Calculated properties

WOCl4 on unpassivated, bare Rh(111), non-dissociative adsorption, θ = 1.01 nm⁻² | r²SCAN+rVV10 (remark: partly dissociated, with a bond stretched by over 18%; at best metastable, as a reacted form is lower in r2SCAN+rVV10) | minimum W-Rh distance between adsorbate W and surface Rh 2.45 Å | minimum Cl-Rh distance between adsorbate Cl and surface Rh 2.39 Å | minimum O-Rh distance between adsorbate O and surface Rh 2.13 Å | largest change in W-Cl bond length on adsorption 0.606 Å | largest change in W-O bond length on adsorption 0.064 Å